DFT results

Task: estimate the r²SCAN+rVV10 result for BaBi₃ [Pm3̄m, No. 221].
Answer: cell volume per atom 33.3 Å³ per atom

Q: What does r²SCAN+rVV10 give for Ga₄GeSb₂Te [I4̄2m, No. 121]?
A: The calculated energy gap is 0.54 eV.

Q: What does Boltzmann equation in the hybrid HSE06 give for AgTiF6 [P-1]?
A: The HSE06 average phonon linewidth-to-frequency ratio at 300 K is 10.8 %.

Q: What does r²SCAN give for Mg₂InPN₄ [Pmn2₁, No. 31]?
A: The maximum directional lattice thermal conductivity at 300 K from the Boltzmann transport equation with r2SCAN is 33.28 W m⁻¹ K⁻¹.